TaVRu2 (space group P4/mmm), (110) surface, 6.2 Å film; PET-MAD-S 1.6 (machine-learned potential); surface energy 2.91 J/m²
(112̄0) L11 CuNi surface, film 8.7 angstroms in thickness; MACE-MPA-0 (machine-learned potential); surface energy 2.09 J/m²
(100) tetragonal Fe₂CoNi surface (space group I4̄m2), film 5.3 angstroms in thickness; PET-OMat-S (machine-learned potential); surface energy 2.44 J/m²
CuGaS2 (space group P3m1), (11-20) surface, 7.5 Å film; DFT-PBEsol; surface energy 0.31 J/m²